compound  symmetry  case  functional  remark  result
Na2MnSiSe4  P-4  neutral Mn vacancy (site 2 of 2), 32-atom cell  PBEsol+DMFT  -  largest lasting moment of a d shell in the paramagnet 4.813 μB; largest instantaneous moment of a d shell 4.832 μB
MnCo2  Fd-3m  Fe substituting for Mn, 1 in 8  PBEsol+DMFT  -  largest lasting moment of a d shell in the paramagnet 3.583 μB; largest instantaneous moment of a d shell 3.739 μB
N2 Ta1 Ti2 V1  P4mm  -  PBEsol+DMFT  -  largest lasting moment of a d shell in the paramagnet 0.240 μB; largest instantaneous moment of a d shell 1.834 μB; mass enhancement of the quasiparticles 1.215
triclinic CuWO4  -  Ti at the Cu position (TiCu), sublattice concentration 1/4  PBEsol+DMFT  not the ground state  largest lasting moment of a d shell in the paramagnet 0.929 μB; largest instantaneous moment of a d shell 0.994 μB